DFT results

## Zr8Re (space group P-6m2)
r²SCAN results
remark: the magnetic order is undecided
net magnetic moment: 0.1 μB per atom

## Sc2Ru3In (space group P-3m1)
r²SCAN results
net magnetic moment: 0.0 μB per atom